Computed values

We ran r2SCAN+D3(BJ) on Ba4Hf3Se10 in I4/mmm and found that its formation energy from the elements is -1.95 eV atom⁻¹.

When Ag2GeHgS2Te2 in Aem2 is calculated with hybrid DFT (HSE06), the computed smallest valence-to-conduction band gap at the same k-point is 1.039 eV and the median energy of optical transitions is 4.348 eV.